First-principles data

alpha′-FeCo, dilute Zn solute by r²SCAN (remark: it replaces Fe) -> ΔH_soln (at solute saturation) -0.07 eV, misfit volume ΔV 0.0 Å³ per solute atom
Co2N (dicobalt nitride) [Pnnm, No. 58], dilute Ca_{Co} by r²SCAN -> ΔH_soln (at solute saturation) 1.67 eV, misfit volume ΔV 12.3 Å³ per solute atom